Simulation summary

- B-type Sc2O3 in C2/m, (100) surface, ending in half a plane of O over ScO, from the bulk band edges: hybrid DFT (HSE06) electron affinity 2.6 eV
- Cs2RbBiF6 in Fm-3m, (100) surface, ending in RbBiF4 over F, from the bulk band edges: DFT (r2SCAN) electron affinity -0.9 eV
- AsMg2P3Si2 in C2, V_Si: r²SCAN with HSE06 band edges (remark: further charges may be stable) zero phonon line (electron capture at charge +1) 1.11 eV, relaxation energy (electron capture at charge +1) 0.61 eV, mean phonon energy (electron capture at charge +1) 26 meV, lower bound on the Huang Rhys factor (electron capture at charge +1) 23.2, classical barrier to nonradiative capture (electron capture at charge +1) 0.10 eV, emission peak if radiative (electron capture at charge +1) 0.50 eV
- M-LiO8Ta3, N_O, crystallographic site 8f, atomic coordinates (0.12, 0.2, 0.6): hybrid DFT (HSE06) transition level above valence band (+3/+2) 1.67 eV, transition level below conduction band (+3/+2) 3.27 eV
- monoclinic Ga2O3, Cl_O–Ca_Ga pair: hybrid DFT (HSE06) binding energy (positive if they attract) (Fermi level at the host's own trapped hole's level) 0.09 eV, binding energy (positive if they attract) (Fermi level at mid-gap) 0.49 eV, binding energy (positive if they attract) (Fermi level at the conduction band's bottom) 0.49 eV, binding energy (positive if they attract) (between neutral defects) 3.90 eV
- Pt0.952Nb0.048Se2 in P-3m1, random alloy: r²SCAN+rVV10 formation energy -0.5 eV per atom
- AlCaHSi (10-10) in P3m1, outermost layer Ca, subsurface Si, from the bulk band edges: DFT (r2SCAN) electron affinity 1.9 eV
- Mn-Co-Al compound MnCoAl2 in P4/mmm: DFT (r2SCAN) nearest neighbours (Co–Al) 2.44 Å, nearest neighbours (Mn–Al) 2.63 Å